We ran r²SCAN+rVV10//rev-vdW-DF2 on the fragmentation of surface-bound CHNH into CH and NH adsorbates on NiSi(010) (Ni and Si in the terminating layer, unit cell edges b < a < c) (remark: not checked against measurements) and found that its reaction energy E_rxn, non-interacting separate adsorbates is -0.77 eV.
When the elementary step CH2C(CH2)N* + * → CH2CN* + CH2* on Si-terminated CoSi2(111) is calculated with optB88-vdW//rev-vdW-DF2 (remark: not checked against measurements), the reaction energy E_rxn, non-interacting separate adsorbates is 0.93 eV.
We ran optB88-vdW//r²SCAN+rVV10 on the reaction MoO2Cl2 → MoO2Cl* + Cl* at a full inhibitor layer of butanethiol (bound by BuSH → C4H9* + S* + ½ H2; 2.7 per nm²) on clean W(110) (1.48 nm² cell) (remark: not checked against measurements; the inhibitors move aside, over an unknown barrier) and found that its adsorbed-product state energy with respect to the isolated reactants is -2.22 eV.
We ran RPBE//rev-vdW-DF2 on the reaction HCOOH* → HCO* + OH* on Ru(0001) precovered with 1.3 (EtCp) per nm² (1.59 nm² cell) (remark: not checked against measurements; an adsorbed state may be short-lived) and found that its reaction energy E_rxn, non-interacting separate adsorbates is -0.16 eV.
When splitting of CCHCHCHCCHCHC* into CHCHCHC* and CCHCHC* on the (111) face of rhodium with preadsorbed iodine at 3.0 × 10¹⁴ cm⁻² (1.01 nm² cell) is calculated with optB88-vdW//rev-vdW-DF2 (remark: not checked against measurements), the reaction energy E_rxn, non-interacting separate adsorbates is -0.11 eV.
We ran optB88-vdW//rev-vdW-DF2 on Al(C2H5)2F* dissociation to Al(C2H5)2* + F* on the RhAl(110) surface exposing both Al and Rh (remark: this method puts whole depositions too far uphill) and found that its reaction energy E_rxn, non-interacting separate adsorbates is 0.83 eV.
When the reaction N-H* + SiH4 → N-SiH3* + H2 on NH2/OH/NH-terminated amorphous Si2N2O (1.7, 3.4 and 3.4 groups/nm², respectively) (1.18 nm² cell) is calculated with r²SCAN+rVV10 (remark: not checked against measurements; its edge-sharing tetrahedra may be unusually reactive; one patch of a glass that a learned potential made; the slab has a lower form), the adsorbed-product state energy with respect to the isolated reactants is -0.50 eV, the ΔE_rxn (separated reactants → separated products) is -0.45 eV and the E_des of the gaseous product is 0.05 eV.
When CNH2* → NH2* + C* on Ir(111) is calculated with RPBE//rev-vdW-DF2 (remark: not checked against measurements), the reaction energy E_rxn, non-interacting separate adsorbates is 0.62 eV.
When the surface reaction TiHF3_ads + H_ads → TiF3_ads + H2_ads on Al-terminated Al3Ti(110) is calculated with optB88-vdW//rev-vdW-DF2 (remark: this method puts whole depositions too far uphill), the reaction energy E_rxn, non-interacting separate adsorbates is 0.75 eV.
When F atom transfer from adsorbed AlHF2 to the Al-terminated Al3Ta(110) surface, leaving AlHF* is calculated with rev-vdW-DF2 (remark: this method puts whole depositions too far uphill), the reaction energy E_rxn, non-interacting separate adsorbates is 0.74 eV.
When the reaction CH3C(O)2CHC(CH3)O* → CH3C(CH)O* + CH3C(O)O* on Mo(321) is calculated with RPBE//rev-vdW-DF2 (remark: not checked against measurements), the reaction energy E_rxn, non-interacting separate adsorbates is -0.90 eV.
We ran optB88-vdW//rev-vdW-DF2 on scission of surface-bound Al(CH3)Cl into surface-bound AlCl and CH3 on Co(0001) (remark: this method puts whole depositions too far uphill) and found that its reaction energy E_rxn, non-interacting separate adsorbates is -0.07 eV.